Simulation summary

formula; space group; system; method; remark; result
TiPd7; I4/mmm; -; DFT (PBEsol); -; volume per atom 14.5 Å³/atom
Mo4TaN5; Amm2; -; WC; -; computed energy band gap 0.00 eV
ZnHg3Te4; Pm; under uniaxial strain of -3.6% in the [100] direction; PET-MAD-S 1.6+D3(BJ) (machine-learned potential); -; min. optical phonon freq. at Γ (imag. as negative) 16.31 cm⁻¹
Cd4S3Te; Cm; -1% uniaxial strain along [100]; DFT (r2SCAN); -; min. optical phonon freq. at Γ (imag. as negative) 30.77 cm⁻¹
SrMgZn2Ga2; P-3m1; -; hybrid DFT (HSE06); without LO-TO splitting; top zone-centre optical mode 201 cm⁻¹
LaCa2Ba; P4/mmm; -; DFT (PBEsol); -; volume per atom 43.1 Å³/atom
HfPtAu2; P4/mmm; -; DFT (r2SCAN); -; min. optical phonon freq. at Γ (imag. as negative) 28.00 cm⁻¹
Sn3Tl3Sr2BaH3; R3; -; MACE-MPA-0 (machine-learned potential); -; "Hill shear modulus 16.89 GPa; VRH-averaged elastic modulus E 42.24 GPa; elastic stiffness constant C11 68.46 GPa; elastic stiffness constant C12 29.03 GPa; elastic stiffness constant C13 16.25 GPa; elastic stiffness constant C33 27.30 GPa"